| crystal | symmetry | case | method | remark | result | measured |
|---|---|---|---|---|---|---|
| HfW3O8 | P1 | - | SevenNet-0 (machine-learned potential) | doubtful: it relaxed to a cell whose proportions differ from the given one's by over 8% | volume 11.8 Å³ per atom | - |
| wurtzite HgTe | - | (10-10) slab, 12.0 Å film | HSE03 | - | calculated band gap 0.83 eV | bulk HgTe (phase not stated): band gap 0.0 eV (zero-gap material) |
| TaNbCN | P3m1 | (11-20) slab, 6.0 Å film | r2SCAN | - | mean distance to the nearest neighbour 2.077 Å; distance between the film's outermost nuclei 4.469 Å; shortest distance between two atoms 1.997 Å | - |
| Al3AsSb2 | P3m1 | Se replacing Sb (Se_Sb) (site 3 of 4), 1 in 12 | PBEsol | - | lattice constant a 4.223 Å; lattice constant c 20.89 Å; mean distance from the doped site to its 4 nearest neighbours 2.564 Å; change in volume per atom -0.872 % | - |
| SnZnSe2 | R3m | - | PBE+D3(BJ) | without LO-TO splitting | top optical phonon 241 cm⁻¹ | - |
| CuInAl | Fmmm | (110) surface, 4.4 Å film | PBE | - | calculated band gap 0.00 eV | - |
| brucite MgH2O2 | - | sheet, 3 layers | PBE+rVV10L | - | calculated band gap 3.33 eV | - |
| In2Ga2AlP5 | R3m | (11-20) slab, 4.0 Å film | PBEsol | - | ionization potential 5.62 eV | - |
| PtNi2 | P-3m1 | neutral Ni on the Pt site (Ni_Pt), 27-atom cell | PBE | - | density of states within about 0.4 eV of the Fermi level 1.492 states/eV per atom; spin polarisation near the Fermi level -63.16 %; net spin moment of the cell 15.26 μB; largest spin moment on one atom 0.771 μB | - |
| FeB | Cmcm | - | PBEsol | - | net moment 0.57 μB per atom | FeB (Pnma): saturation moment per atom 0.56 μB (extrapolated to 0 K) |
| BeZn2S3 | P3m1 | In replacing Zn (In_Zn) (site 2 of 2), 12.5% In | r2SCAN | doubtful: the moment doesn't fit the electron count, so bands are partly filled on this k-mesh | net spin moment of the cell 0.775 μB; largest spin moment on one atom 0.202 μB | - |
| Rh2Al9 | P21/c | - | PBEsol | - | calculated band gap 0.00 eV | - |